First-principles data

With r2SCAN on HSE06 geometries, we obtain for a nearest-neighbor Mg_{Al}–C_{N} pair in AlN (charge 0, spin 1, about Cs symmetry, nucleus: N with 3 Al at 1.84 to 1.87 Å and 1 Mg at 1.99 Å, 3.33 Å from the atom with the most spin, mean of 2 alike) (remark: the ground state is unsure; in a test radical the isotropic part was over 25% off the all-electron value) an isotropic hyperfine parameter A_iso of ¹⁴N of 2.16 MHz and an axial part b of the ¹⁴N hyperfine interaction (A∥ = a_iso + 2b) of 1.34 MHz. With HSE, we obtain for Si on B's site next to a vacancy of N in h-BN in P63/mmc (at the measured lattice, charge -1, spin 1/2, about C2 symmetry, nucleus: N with 2 B at 1.42 to 1.43 Å and 1 Si at 1.86 Å, 1.86 Å from the atom with the most spin, mean of 2 alike) an isotropic hyperfine parameter A_iso of ¹⁴N of 7.35 MHz, an axial part b of the ¹⁴N hyperfine interaction (A∥ = a_iso + 2b) of 1.02 MHz, a C_Q(¹⁴N) of -0.54 MHz, an EFG asymmetry parameter η of 0.58, a Voronoi spin population of the atom of 0.023 electrons and a s-orbital spin population in the atom's PAW sphere of 0.002 electrons.